DFT results

hybrid DFT (HSE06) predicts that a sheet of MnZnCl₄ has an electron affinity (EA) of 3.3 eV.
DFT (LDA) gives ordered CdZnSn₀.₅Ge₀.₅O₄ (space group Pmm2) an average electron effective mass of 0.18 m_e.
DFT-PBEsol gives the point defect P_Si (site 1 of 5) in CSi₉ (space group I-4m2) (1 in 45) (remark: doubtful: it includes the strain energy of another functional's geometry) a substitutional energy of 0.0 eV.
DFT-PBE gives Ti₃SnO₈ (space group R-3) an enthalpy of formation of -2.5 eV/atom.
DFT-PBEsol predicts that the point defect Al_Si (site 2 of 3) in SnSi₂Ge₃ (space group Cm) (8.33% Al) has a lattice constant a of 7.038 Å, a b lattice parameter of 12.17 Å, a lattice parameter c of 7.042 Å, an average of the 4 shortest interatomic distances from the doping site of 2.491 Å and an atomic volume change ΔΩ/Ω0 of 0.448 %.
PBE0 gives the (11-20) facet of ScCdInO₄ (space group R3m) (5.1 Å film) a computed Eg of 3.6 eV.
DFT (LDA) predicts that the (001) facet of zinc tin trioxide (ZnSnO₃) (space group C2/m) (5.8 Å film) has an ionisation energy of 7.9 eV.
DFT (r2SCAN) gives the (010) facet of ordered Zr₀.₅Ti₀.₅C (space group Pmmn) (9.0 Å film) an electron work function of 4.1 eV.